Within DFT-PBEsol, cubic Fe1 Ir1 Ru1 Si1 (110) (F-43m) (4.2 Å film) is found to have a work function Φ of 4.97 eV.

Within MS2, CuAl2-type Fe$_{2}$B (101) (4.8 Å film) is found to have a work function Φ of 4.29 eV. Measurements on Fe2B (I4/mcm) find a work function of 3.3 eV.

Within DFT (LDA), orthorhombic Na2 Pt1 S2 (100) (Immm) (10.6 Å film) (remark: doubtful) is found to have a work function Φ of 4.53 eV.

The (001) surface of Mo3Zn2N (P4132) (5.0 Å film) was studied in r2SCAN+D3(BJ), where its work function Φ equals 4.11 eV.